Calculated properties

Crystal & Symmetry & System & Method & Remark & Result \\
\hline
cubic carbon & Fd$\bar{3}$m & Cu$_\text{C}$, charge -1, spin 1, about C2v symmetry, nucleus: C with 4 C at 1.53 to 1.55 Å, 3.86 Å from the atom with the most spin, mean of 4 alike & HSE06 & - & A$_{iso}$(¹³C) 8.27 MHz; anisotropic ¹³C HFC A$_{aniso}$ (A∥ = A$_{iso}$ + 2A_aniso) 1.12 MHz; ∫(ρ↑ − ρ↓) dV over the atom's Voronoi cell 0.016 electrons; s contribution to the site's PAW-sphere spin magnetisation 0.002 electrons; spin-up minus spin-down p occupation in the atom's PAW sphere 0.009 electrons \\
4H-silicon carbide & P6$_{3}$mc & N$_\text{C}$–F$_\text{C}$ complex, 4H polytype, charge +1, spin 1/2, on the hexagonal site of C and the quasi-cubic site of C, about C1 symmetry, nucleus: C with 4 Si at 1.88 to 1.91 Å, 4.87 Å from the atom with the most spin & PBEsol on HSE06 geometries & this charge is never the stable one & A$_{iso}$(¹³C) 24.1 MHz; anisotropic ¹³C HFC A$_{aniso}$ (A∥ = A$_{iso}$ + 2A_aniso) 3.45 MHz; ∫(ρ↑ − ρ↓) dV over the atom's Voronoi cell 0.034 electrons \\